{"formula": "GeP", "case": "sheet", "xc": "r2SCAN", "electron affinity χ [eV]": 4.0}
{"formula": "1T-TiSSe", "xc": "r2SCAN", "DOS near EF (about ±0.2 eV) [states/eV per atom]": 0.156, "mean Fermi velocity ⟨vF⟩ [10⁵ m/s]": 3.376}
{"formula": "monoclinic B6P5N", "sg": "Cm, #8", "xc": "GFN1-xTB (tight binding)", "bulk modulus B [GPa]": 184}
{"formula": "monoclinic Ru2GaP", "sg": "P21, #4", "xc": "PBE", "lattice parameter a [Å]": 4.780, "unit-cell parameter b [Å]": 4.824, "unit-cell parameter c [Å]": 4.864, "theoretical density [g/cc]": 8.996, "mean nearest-neighbour distance [Å]": 2.357, "∠(a, c) of the conventional cell [degrees]": 94.58}
{"formula": "GeSn2S3Se3", "sg": "Cm", "case": "sheet, 2 layers", "xc": "LDA", "computed lowest direct bandgap [eV]": 0.332}
{"formula": "monoclinic Hf2TiVO8", "sg": "Pm, #6", "case": "Cl incorporated on the O sublattice (site 3 of 8), 1 in 16", "xc": "HSE06", "computed electronic gap between occupied and empty levels [eV]": 2.182, "net spin magnetisation per cell [μ_B]": 3, "largest atomic spin magnetic moment [μ_B]": 1.310}
{"formula": "PdZn", "case": "(101) film, about 9 Å thick, with Mg for the outermost Zn", "xc": "LDA", "electron work function [eV]": 4.0}
{"formula": "tetragonal Zr2Co2In", "sg": "P4/mbm, #127", "case": "(100) slab, 3.5 Å film", "xc": "PBEsol", "electron work function [eV]": 3.3}
{"formula": "monoclinic ordered Ga0.75Al0.25N", "sg": "Pm, #6", "case": "neutral missing N atom (site 3 of 4), 32-atom cell", "xc": "PBEsol", "remark": "doubtful: the moment doesn't fit the electron count, so bands are partly filled on this k-mesh", "net spin magnetisation per cell [μ_B]": 0.557, "largest atomic spin magnetic moment [μ_B]": 0.078}
{"formula": "W3TiSi2C6", "sg": "P31m", "xc": "WC", "DOS near EF (about ±0.4 eV) [states/eV per atom]": 0.434}
{"formula": "rhombohedral NaYS2 (sodium yttrium sulfide)", "sg": "R-3m, #166", "case": "Cd incorporated on the Na sublattice, 25% Cd", "xc": "LAK", "remark": "doubtful: the moment doesn't fit the electron count, so bands are partly filled on this k-mesh", "net spin magnetisation per cell [μ_B]": 0.544, "largest atomic spin magnetic moment [μ_B]": 0.168}
{"formula": "rhombohedral ordered Ga0.6Al0.4Sb", "sg": "R3m, #160", "case": "(11-20) slab, 6.6 Å film", "xc": "PET-OMat-S (machine-learned potential)", "surface formation energy [J/m^2]": 0.5}
{"formula": "TiTaAl2", "sg": "C2/m", "case": "Zn substituting for Al (next to 4 Al, 5 Ta and 3 Ti), 1 in 18", "xc": "PET-OMat-S (machine-learned potential)", "substitution energy [eV]": 0.4}
{"formula": "trigonal Ca2AsCl", "sg": "P3m1, #156", "case": "neutral missing Cl atom, 36-atom cell", "xc": "PBEsol", "average outward displacement of the defect's nearest neighbors [Å]": 0.020, "max. displacement of host atoms [Å]": 0.065}
{"formula": "CaF2-type platinum dialuminide", "case": "(110) slab, 4.2 Å film", "xc": "PBEsol", "electron work function [eV]": 4.6}
{"formula": "monoclinic RbAgHfTe3", "sg": "P21/m, #11", "case": "(001) slab, 10.0 Å film", "xc": "LAK", "electron affinity χ [eV]": 4.0}